crystal & symmetry & theory & plasma frequency [eV] & root-mean-square Fermi velocity [×10⁵ m/s] & ρλ [×10⁻¹⁶ Ω m²] & plasma frequency along the direction where it is lowest [eV] & ħω_p (max) [eV] & ρ$_{0λ}$ along the best axis [×10⁻¹⁶ Ω m²] \\
\hline
Hf$_{4}$ZnN$_{2}$ & Cmcm, orthorhombic & DFT (r2SCAN) & 3.60 & 5.35 & 20.8 & 2.74 & 4.61 & 12.2 \\
YTi$_{2}$Pd$_{9}$ & P4/mmm, tetragonal & DFT (r2SCAN) & 3.26 & 6.69 & 32.5 & 3.18 & 3.29 & 30.9 \\
ordered TiIn$_{0.2}$Ga$_{0.8}$ & P4/mmm, tetragonal & DFT (r2SCAN) & 4.35 & 4.26 & 11.7 & 2.39 & 5.05 & 8.58 \\
AgBiO$_{3}$ (silver bismuthate) & R$\bar{3}$, rhombohedral & DFT (r2SCAN) & 0.77 & 1.52 & 191 & 0.75 & 0.79 & 170 \\
Y2Ir5AlB2 & P4/mbm & DFT (r2SCAN) & 2.09 & 3.55 & 44.3 & 1.77 & 2.62 & 25.5 \\
Ti$_{2}$PdSi$_{2}$ & P4/mbm, tetragonal & DFT (r2SCAN) & 2.21 & 2.34 & 26.2 & 1.99 & 2.32 & 22.6 \\
Sr5Cr5O14 & R-3m & r2SCAN+U & 0.64 & 0.67 & 89.3 & 0.44 & 0.72 & 72.9 \\
Sr$_{2}$PtIn & Amm2, orthorhombic & DFT (r2SCAN) & 3.73 & 5.09 & 19.8 & 2.31 & 4.64 & 13.8 \\
U$_{2}$Al$_{3}$C$_{4}$ & P6$_{3}$/mmc, hexagonal & DFT (r2SCAN) & 1.44 & 1.14 & 31.0 & 0.43 & 1.74 & 21.4 \\
Y4Ru2Pd & R-3m & DFT (r2SCAN) & 3.29 & 4.76 & 22.4 & 2.95 & 3.45 & 20.6 \\
Sc$_{3}$MgCo$_{8}$ & R3m, rhombohedral & DFT (r2SCAN) & 3.21 & 2.23 & 13.7 & 2.79 & 3.41 & 12.3 \\
MnPd2Au & P4/mmm & DFT (r2SCAN) & 5.64 & 7.88 & 13.2 & 5.59 & 5.75 & 13.1 \\
Ba$_{4}$Mg$_{3}$Au & P4/mmm, tetragonal & DFT (r2SCAN) & 3.74 & 4.71 & 17.5 & 3.55 & 3.83 & 16.4 \\
V$_{6}$RuRh & Cmmm, orthorhombic & DFT (r2SCAN) & 4.47 & 3.62 & 10.1 & 4.31 & 4.70 & 9.50 \\
Au$_{3}$Sb$_{2}$ & R$\bar{3}$m, rhombohedral & DFT (r2SCAN) & 7.72 & 11.1 & 9.57 & 6.95 & 8.08 & 8.97 \\
ScZrTiAl & P4/nmm, tetragonal & DFT (r2SCAN) & 2.23 & 2.31 & 25.0 & 2.13 & 2.42 & 20.4 \\